According to harmonic transition-state theory on RPBE//rev-vdW-DF2, the reaction Cl2* → 2 Cl* on Si-terminated C49-TiSi2(021) (axes a < c < b) (remark: no saddle, as the path falls straight to the products; a reactant or product has no intact minimum) has a base-10 logarithm of the per-site reverse rate constant in s⁻¹ at 300 °C and unit coverages of -19.3.
At the harmonic transition-state theory on rev-vdW-DF2 level, the reaction HCl* + O* → OH* + Cl* on Ru(0001) (remark: this method missed its lab check on barriers) shows a base-10 logarithm of the per-site reverse rate constant in s⁻¹ at 300 °C and unit coverages of 3.4.
According to harmonic transition-state theory on optB88-vdW//rev-vdW-DF2, the reaction NH<sub>3</sub>* + F* → NH<sub>2</sub>* + HF* on the Al/Ir-terminated IrAl(110) surface (remark: the same calculation in rev-vdW-DF2 missed its lab check on barriers) has a base-10 logarithm of the per-site reverse rate constant in s⁻¹ at 300 °C and unit coverages of 9.9.
According to harmonic transition-state theory on RPBE//rev-vdW-DF2, the elementary step CH<sub>3</sub>CH<sub>2</sub>CH<sub>3</sub>* → CH<sub>3</sub>CH<sub>2</sub>CH<sub>2</sub>* + H* on the Ni-terminated (100) surface of δ-Ni<sub>2</sub>Si (axes b < a < c) has a base-10 logarithm of the per-site reverse rate constant in s⁻¹ at 300 °C and unit coverages of 9.4 and a log10 of the reaction probability per gas-surface collision at 300 °C of -11.9.
According to harmonic transition-state theory on optB88-vdW//rev-vdW-DF2, the reaction Rh(C2H4)2(Cp)* + O* → Rh(C2H4)2* + cyclo[CH(O)CHCHCHCH]* on Rh(111) (remark: the same calculation in rev-vdW-DF2 missed its lab check on barriers; the barrier may be too low, as DFT didn't follow the whole path; only an estimate, as no saddle converged) has a base-10 logarithm of the per-site reverse rate constant in s⁻¹ at 300 °C and unit coverages of -0.2.
At the harmonic transition-state theory on RPBE//rev-vdW-DF2 level, the reaction H<sub>2</sub>O* + Cl* → HCl* + OH* on Al-terminated RuAl(100) shows a base-10 logarithm of the per-site reverse rate constant in s⁻¹ at 300 °C and unit coverages of 12.4.
At the harmonic transition-state theory on rev-vdW-DF2 level, dissociation of adsorbed AlH(CH<sub>3</sub>)<sub>2</sub>Cl into Al(CH<sub>3</sub>)<sub>2</sub>Cl* and H* on Al-terminated θ-CuAl<sub>2</sub>(001) (remark: this method missed its lab check on barriers) shows a base-10 logarithm of the per-site reverse rate constant in s⁻¹ at 300 °C and unit coverages of 11.0.
According to harmonic transition-state theory on RPBE//rev-vdW-DF2, the reaction C2* → 2 C* on Si-terminated HfSi(210) (axes b < c < a) (remark: the surface itself rearranges; the saddle has no imaginary mode on a rigid slab; a lower minimum than the products' lies just after the saddle) has a base-10 logarithm of the per-site reverse rate constant in s⁻¹ at 300 °C and unit coverages of 12.1.
According to harmonic transition-state theory on rev-vdW-DF2, the reaction MoOI2* → MoI2* + O* on Mo(111) (remark: this method missed its lab check on barriers) has a base-10 logarithm of the per-site reverse rate constant in s⁻¹ at 300 °C and unit coverages of 7.5.
At the harmonic transition-state theory on RPBE//rev-vdW-DF2 level, the reaction Ir(EtCp)(chd)* → Ir(cyclo[C(CHCH3)CHCHCHCH])(chd)* + H* on Ir(111) (chd: 1,3-cyclohexadiene) shows a base-10 logarithm of the per-site reverse rate constant in s⁻¹ at 300 °C and unit coverages of -4.1 and a log10 of the reaction probability per gas-surface collision at 300 °C of -15.8.
At the harmonic transition-state theory on RPBE//rev-vdW-DF2 level, the reaction Sc(Me-amd)3* → Sc(Me-amd)2* + Me-amd* on Al/Sc-terminated Al3Sc(111) (Me-amd: N,N'-dimethylacetamidinate) shows a base-10 logarithm of the per-site reverse rate constant in s⁻¹ at 300 °C and unit coverages of 6.8 and a log10 of the reaction probability per gas-surface collision at 300 °C of -15.6.
At the harmonic transition-state theory on r2SCAN+rVV10//rev-vdW-DF2 level, the reaction between adsorbed H<sub>2</sub>O and one oxygen adatom giving 2 surface-bound OH species on the silicon-terminated (110) face of Mo<sub>3</sub>Si (remark: the same calculation in rev-vdW-DF2 missed its lab check on barriers) shows a base-10 logarithm of the per-site reverse rate constant in s⁻¹ at 300 °C and unit coverages of 8.8.
At the harmonic transition-state theory on r2SCAN+rVV10//rev-vdW-DF2 level, the CCC_ad → C2_ad + C<sub>ad</sub> step on the Si-terminated PtSi(011) slab (bulk cell with b < a < c) (remark: the same calculation in rev-vdW-DF2 missed its lab check on barriers; the barrier may be too low, as DFT didn't follow the whole path) shows a base-10 logarithm of the per-site reverse rate constant in s⁻¹ at 300 °C and unit coverages of 4.8.
According to harmonic transition-state theory on RPBE//rev-vdW-DF2, Al(CH<sub>3</sub>)<sub>2</sub>Br_ads → Al(CH<sub>3</sub>)<sub>2</sub>_ads + Br_ads on aluminum-terminated Al<sub>3</sub>Ti(110) (remark: only an estimate, as no saddle converged) has a base-10 logarithm of the per-site reverse rate constant in s⁻¹ at 300 °C and unit coverages of 11.3 and a log10 of the reaction probability per gas-surface collision at 300 °C of -2.3.
According to harmonic transition-state theory on r2SCAN+rVV10//rev-vdW-DF2, the reaction Ni(CH3C(O)CHC(CH2)O)(acac)* → Ni(acac)* + CH3C(O)CHC(CH2)O* on Ni/Si-terminated NiSi(111) (acac: acetylacetonate) (remark: the same calculation in rev-vdW-DF2 missed its lab check on barriers; the surface itself rearranges; close to its periodic image, so may depend on the cell's size; the barrier may be too low, as DFT didn't follow the whole path) has a base-10 logarithm of the per-site reverse rate constant in s⁻¹ at 300 °C and unit coverages of -1.5.
At the harmonic transition-state theory on r2SCAN+rVV10//rev-vdW-DF2 level, the dissociation of adsorbed AlHBr<sub>2</sub> into adsorbed AlBr<sub>2</sub> and H on W(110) (remark: the same calculation in rev-vdW-DF2 missed its lab check on barriers; a bond is so stretched that an adsorbate may be little more than its pieces) shows a base-10 logarithm of the per-site reverse rate constant in s⁻¹ at 300 °C and unit coverages of 7.3.